Q: What does r²SCAN give for Pd on Ti's site in TiSi2 (Fddd) (with a the shortest axis and c the longest) (remark: not checked against measurements)?
A: The relative formation energy of Pd (most stable site = 0) under extreme Ti-rich conditions, at which a native defect forms at no energy cost is 1.29 eV, the relative formation energy of Pd (most stable site = 0) under extreme Si-rich conditions, at which a native defect forms at no energy cost is 0.00 eV and the formation energy relative to the most stable Pd site, at the midpoint of the chemical potential range is 0.00 eV.

Task: estimate the HSE06-D3(BJ)//r2SCAN+rVV10 with a CCSD(T) cluster correction result for the reaction O-SiHCl2* + NH2 → O-SiCl2* + NH3 (hydrogen abstraction by a radical; following O-H* + SiHCl3 → O-SiHCl2* + HCl; the grafted Si is bonded to one O of the surface) on low-cristobalite SiO2(101) carrying 4.9 single (Q³) SiOH groups per 100 Å² (cell area 1.63 nm²) (remark: not checked against measurements).
Answer: ΔE from infinitely separated reactants to infinitely separated products -0.65 eV, reaction energy ΔE from non-interacting reactants to adsorbed products, desorption not included -0.68 eV and desorption energy E_des of the gaseous product 0.03 eV

Task: estimate the RPBE on r2SCAN geometries result for Ta diffusion by exchange with a vacancy in hexagonal Ti5Si3 (P63/mcm) (replacing titanium, with a titanium-site vacancy as its partner) (remark: not checked against measurements; activation energies built on it missed their lab check).
Answer: Em along [001] 2.88 eV, upper bound on the migration barrier for three-dimensional diffusion 3.63 eV and highest saddle-point energy for solute jumps, relative to the most stable solute–vacancy pair 2.07 eV

Task: estimate the harmonic transition-state theory on rev-vdW-DF2 result for the reaction cyclo[CCCHCH(O)CHCH]* → CCHCH(O)CHCHC* on Ru(10-15) (remark: this method missed its lab check on barriers).
Answer: log10(k1/s⁻¹), forward step, T = 200 °C 4.7, log10(k1/s⁻¹), forward step, T = 300 °C 6.2, log10(k1/s⁻¹), forward step, T = 400 °C 7.2 and base-10 logarithm of the reverse reaction rate constant in s⁻¹ at 300 °C 4.9

Q: What does HSE06 on r2SCAN+rVV10 geometries give for wurtzite GaN with Mg on 4.17% of the cation sites and O on 4.17% of the anion sites (stress-free, one quasi-random Ga46Mg2N46O2 cell, uniform polarization reversal through the layered hexagonal structure)?
A: The calculated band-gap energy (at the transition state) is 2.7 eV.

Task: estimate the r2SCAN-D4/SMD//B3LYP-D4 result for the aq. reaction producing CH4 + Si(OH)3(OSiH3) from Si(OH)2(CH3)(OSiH3) + H2O (1 molar in pure water, molecules treated as undissociated, explicit solvent omitted) (remark: checked against only a few measurements).
Answer: ΔG_rxn at 25 °C -103.5 kJ mol⁻¹

Q: What does HSE give for interstitial H in amorphous Ga-Zn-O with an Ga/Zn atomic ratio of 1/5 (S4 (150-atom structural model)) (remark: a learned potential made the glass; not checked against measurements; the RPA puts such levels lower in energy)?
A: The depth of the (+1/-1) level below the conduction band edge with each charge state at its most stable site and only the hydride counted at -1 is -0.40 eV and the energy of the conduction band minimum relative to the (+1/-1) transition level, between each charge state's most favourable site is -0.40 eV.

Q: What does harmonic transition-state theory on rev-vdW-DF2 give for the reaction Mo(N(CH3)2)2(NH3)* → Mo(N(CH3)2)(NH3)* + N(CH3)2* on Mo/N-terminated β-Mo2N(001) (remark: this method missed its lab check on barriers)?
A: The log10(k1/s⁻¹), forward step, T = 200 °C is 2.1, the log10(k1/s⁻¹), forward step, T = 300 °C is 4.1, the log10(k1/s⁻¹), forward step, T = 400 °C is 5.5 and the log10 of the reverse rate coefficient in s⁻¹ per surface site at 300 °C, for unit coverages of the reacting species is 10.0.

Task: estimate the r2SCAN+rVV10//rev-vdW-DF2 result for the reaction Al(CH3CH(CH2)CH3)2* + ScI3* → Al(CH3CH(CH2)CH3)2I* + ScI2* on Al/Sc-terminated Al3Sc(111) (remark: this method puts whole depositions too far uphill; an adsorbate has partly split).
Answer: reaction energy at infinite separation of the adsorbed species 0.85 eV

Q: What does r²SCAN give for an O atom (bonded to 3 In and 1 Zn; 2.92 Å from the defect) at an O vacancy holding one H (charge -1; as H on metal; the missing O was bonded to 3 In and 1 Zn; nearest metals In at 1.7 Å, In at 2.3 Å, In at 2.5 Å, In at 2.5 Å and Zn at 3.5 Å) in amorphous indium zinc oxide with an atomic In:Zn ratio of 1:1 (remark: such values missed their lab check; a learned potential made the glass; it may ionize in a larger cell; metals trap two of the electrons, and in HSE06 such forms are almost never as stable as charge +1; the sign means little, as η is near 1)?
A: The C_Q (e²qQ/h) of ¹⁷O is -2.68 MHz and the quadrupole asymmetry parameter η is 0.98.

Q: What does DFT-LDA give for a coherent, periodic (111) multilayer of perovskite-phase SrTiO3 and CaZrO3 (1 and 1 cation planes in turn, stress-free, space group Pc, pseudocubic axes a ≤ b ≤ c, single domain at 0 K and fixed strain) (remark: the same calculation in r2SCAN+rVV10 missed its lab check; the cell is polar, so this may be a frozen ferroelectric's response; omits the quantum motion that keeps real SrTiO3 non-polar)?
A: The k value normal to the layers between fields of ±1 MV/cm is 50.2, the polarization induced by 1 MV/cm (normal to the layers, in the stiffer sense) is 4.21 μC/cm², the energy density stored at 1 MV/cm (normal to the layers, in the stiffer sense) is 2.08 J/cm³, the polarization induced by 1 MV/cm (normal to the layers, in the softer sense) is 4.50 μC/cm² and the energy density stored at 1 MV/cm (normal to the layers, in the softer sense) is 2.27 J/cm³.

Task: estimate the transition-state theory on rev-vdW-DF2//r2SCAN+rVV10 (no better than guessing on published processes) result for the initial uptake of tetrakis(dimethylamido)hafnium after the inhibitor (dimethylamino)trimethylsilane (100 Pa; a layer with a one-molecule gap in each cell wherever it stays) on Si0.5Ge0.5(100)-(2×1), with one H on each dimer atom versus amorphous HfO2 with 6.7 OH per nm² (at 10 Pa precursor) (remark: this method missed its lab check on sticking probabilities; first steps on ideal surfaces, not a film's selectivity; one patch of a glass that a learned potential made; this approach missed its lab check on selectivity; uptake on H-terminated SiGe may be too low; uptake on HfO2 is rough).
Answer: log10 of the uptake rate on H-terminated SiGe over that on HfO2 (150 °C) 0.1 and log10 of the uptake rate on H-terminated SiGe over that on HfO2 (250 °C) 0.6